HSE06 run on Bi6O8S (space group R-3) finished: magnetic moment = 0.00 μB/atom
r²SCAN run on Cu2MnTe3 (space group Pmmn, orthorhombic) finished: magnetic moment = 0.59 μB/atom